Calculated properties

r2SCAN+rVV10 on rescaled rev-vdW-DF2 geometries gives Zr substituting for one Si atom at a depth of 0.5 Å in Si-terminated tetragonal WSi2(112) (Zr relaxes off the site) (remark: the same calculation in rev-vdW-DF2 missed its lab check on pure metals) a substitution energy (Zr taken from solid Zr, Si returned to solid Si) of -0.38 eV and a segregation energy (from the like site 4.4 Å deep, negative if this site is favored) of -1.89 eV.
r²SCAN predicts that bismuth in place of an hafnium atom in amorphous Hf41Si11N48 (mean over sites) (remark: not checked against measurements; a learned potential made the glass) has a substitution energy (against bulk Bi and bulk Hf) of 4.42 eV.
RPBE on rescaled rev-vdW-DF2 geometries predicts that Nb substituting for one Al atom at a depth of 2.1 Å in Al/Ru-terminated RuAl(110) (remark: the same calculation in rev-vdW-DF2 missed its lab check on pure metals) has a substitution energy (Nb taken from solid Nb, Al returned to solid Al) of -0.24 eV and a segregation energy (from the like site 4.2 Å deep, negative if this site is favored) of -0.06 eV.
r2SCAN+rVV10 on rescaled rev-vdW-DF2 geometries predicts that iridium incorporated at one Al lattice site 4.0 Å beneath the Al3Ti(110) surface (Al-terminated) (Ir relaxes off the site) (remark: the same calculation in rev-vdW-DF2 missed its lab check on pure metals) has a substitution energy (Ir taken from solid Ir, Al returned to solid Al) of 0.26 eV.
RPBE on r2SCAN geometries predicts that lanthanum in place of an tungsten atom in amorphous Ru46W28N26 (mean over sites) (remark: not checked against measurements; a learned potential made the glass; only 2 sites gave a value) has a substitution energy (against bulk La and bulk W) of 0.02 eV.
PBEsol on r2SCAN geometries gives gold in place of an tungsten atom in amorphous W36Si14N50 (mean over sites) (remark: not checked against measurements; a learned potential made the glass; the glass settled further at some sites) a substitution energy (against bulk Au and bulk W) of 1.29 eV.
rev-vdW-DF2 predicts that Ni/Si-terminated NiSi(010) with one Si atom 1.6 Å below the surface replaced by Hf (axes b < a < c) (remark: this method missed its lab check on pure metals; metastable, as a structure with a displaced host atom lies lower) has a substitution energy (Hf taken from solid Hf, Si returned to solid Si) of 0.33 eV and a segregation energy (from the like site 5.0 Å deep, negative if this site is favored) of -0.46 eV.
r²SCAN gives beryllium in place of an tantalum atom in amorphous Ta40W35Si25 (mean over sites) (remark: not checked against measurements; a learned potential made the glass; only 2 sites gave a value) a substitution energy (against bulk Be and bulk Ta) of 1.09 eV.
r²SCAN predicts that lithium in place of an ruthenium atom in amorphous Ru50Zr50 (mean over sites) (remark: not checked against measurements; a learned potential made the glass) has a substitution energy (against bulk Li and bulk Ru) of 0.96 eV.
rev-vdW-DF2 predicts that Nb in place of one Al atom 2.9 Å below the Al-terminated NiAl(100) surface (remark: this method missed its lab check on pure metals; the clean slab may be magnetic) has a substitution energy (Nb taken from solid Nb, Al returned to solid Al) of 1.43 eV.
PBEsol on r2SCAN geometries gives rhenium in place of an ruthenium atom in amorphous Ru70Ta30 (mean over sites) (remark: not checked against measurements; a learned potential made the glass) a substitution energy (against bulk Re and bulk Ru) of 0.18 eV.
PBEsol on r2SCAN geometries gives gallium in place of an tungsten atom in amorphous W64B20N16 (mean over sites) (remark: not checked against measurements; a learned potential made the glass) a substitution energy (against bulk Ga and bulk W) of 0.86 eV.